- near-interfacial O_i defect in the Al2O3-on-4H-SiC(0001) structure, 0.4 Å into the amorphous Al2O3 from interface 2, the C face, (000-1), of 4H-SiC against Al2O3, bonded to 1 C + 2 Si at charge +2, bonded to 1 Al + 1 C at charge -2: HISS (remark: one site in one model; a metastable level in HSE06; includes a wider rearrangement of the stack; involves a charge that breaks a bond of the interface's own; not converged with the cell's size; the same calculation in HSE06 missed its lab check) ε(0/-1) − E_VBM, 4H-SiC 2.28 eV, ε(-1/-2) − E_VBM, 4H-SiC 0.52 eV
- anatase TiO2 (I41/amd), N on O's site, net spin 1 μB at charge 0 and 0 μB at charge -1: DFT (r2SCAN) (remark: one charge is never the lowest (negative U); the host also self-traps holes; such barriers missed their lab check, and real ones can be far lower) non-radiative hole-capture barrier by Marcus theory, starting from charge state -1 0.00 eV
- non-crystalline In-Ga oxide of metal composition In:Ga = 3:1, In atom (bonded to 6 O at 2.10 to 2.32 Å), quenched sample no. 8, free of defects: DFT (r2SCAN) (remark: such values missed their lab check, which had only other elements; a learned potential made the glass) C_Q(¹¹⁵In) 183 MHz, asymmetry η_Q of the quadrupole coupling tensor 0.63
- bixbyite yttrium oxide, (Zr_{Y}–O_{i}) defect complex, charge 0, spin 1/2, on the Y site with 6 O at a mean 2.28 Å, about C1 symmetry, nucleus: O with 1 O at 2.17 Å, 1 Zr at 2.20 Å and 3 Y at 2.27 to 2.48 Å, 2.17 Å from the atom with the most spin: PBEsol on HSE06 geometries (remark: this charge is never the stable one) ¹⁷O Fermi contact term -49.3 MHz, axial component of the ¹⁷O hyperfine tensor, (A∥ − A_iso)/2 -52.7 MHz, e²qQ/h for ¹⁷O -4.75 MHz, site spin magnetisation (Voronoi-cell integration) 0.345 electrons
- germanium (100)-(2×1) surface passivated with one OH and one H per dimer, OH groups in a line on one side of the dimer row, reaction O-H* + ZrCp(NMe2)3 → O-Zr(C5H5)(NMe2)2* + HNMe2 (first ligand exchange), A = 1.28 nm² per surface cell: HSE06-D3(BJ)//r2SCAN+rVV10 (remark: r2SCAN+rVV10 missed its lab check on barriers; no saddle was found; the barrier from the intact adsorbed state is unknown) overall energy barrier including desorption (largest rise from any state to a later one) 0.65 eV
- the gas-phase dissociative electron attachment e⁻ + Cr(CO)4(PF3) → Cr(CO)3(PF3)⁻ + CO: r2SCAN-D4//ωB97X-D3(BJ) (remark: not checked against measurements) 0 K thermochemical limit for the reaction -0.27 eV
- hcp-Ru STGB (20-21)[1-210] with In solute, 1 solute atom per 0.72 nm²: DFT-PBEsol (remark: the same calculation in r2SCAN missed its lab check) lowest segregation energy, referenced to a substitutional site in bulk Ru (negative values favour segregation) -1.15 eV
- amorphous phase of In-Ga-Zn-O with 1:3:6 cation stoichiometry, O atom (bonded to 1 Ga and 2 Zn; 2.97 Å from the defect) at interstitial H (charge -1; as H on metal; nearest metals Zn at 1.7 Å, Ga at 1.9 Å, Zn at 2.1 Å, Ga at 2.4 Å and Zn at 2.9 Å): HSE06 on r2SCAN geometries (remark: such values missed their lab check; a learned potential made the glass; usually not the lowest form at this charge) ¹⁷O quadrupole coupling constant (C_Q) 4.47 MHz
- gallium antimonide (F-43m), O_Sb at the Ga core of the 30° Shockley partial dislocation, Burgers vector 1/6⟨112⟩, line along ⟨110⟩, glide plane (111), core structure: glide set, with its core atoms paired along the line, one defect per 17.3 Å of line: HSE06 on r2SCAN geometries (remark: the same calculation in r2SCAN missed its lab check in Si; includes the potential of a charged line, which depends on the cell; an electronic state is unsure) dislocation binding energy for a Fermi level 0.1 eV above the valence band maximum, positive if attractive 1.09 eV, dislocation binding energy for a Fermi level 0.69 eV above the valence band maximum, positive if attractive 0.69 eV
- amorphous phase of In-Ga-Zn-O with 5:1:3 cation stoichiometry, O atom (bonded to 1 In and 2 Ga at 1.87 to 2.06 Å), quenched sample no. 6, free of defects: HSE06 on r2SCAN geometries (remark: such values missed their lab check; a learned potential made the glass) ¹⁷O quadrupole coupling constant (C_Q) -4.40 MHz
- unsupported (100) nanosheet of 6 cation layers taken from the Pbcn polymorph of GeO2 (isostructural with α-PbO2), indexed with a = 4.3 Å, b = 5.3 Å, c = 4.8 Å, coverage of 3 H2O per 25 Å² on each surface: one-shot HSE06 on r2SCAN+rVV10 orbitals and geometries (remark: this method missed its lab check; some molecules are loosely bound and turn easily; sensitive to the arrangement of H; the k-mesh can miss a band edge) bulk-based ionization potential (IP) of the surface with higher E_vac 8.20 eV, ionization energy from the bulk VBM at the surface with the lower vacuum level 8.11 eV
- polar orthorhombic (Pca21) ZrO2 with Zn on 3.12% of the cation sites and Mo on 3.12% of the cation sites, zero stress, single Zr30ZnMoO64 SQS, homogeneous polarization switching via Pbcm, O ions crossing the cation planes: HSE06 on r2SCAN+rVV10 geometries (remark: not checked against measurements) ferroelectric switching energy barrier 156.4 meV per formula unit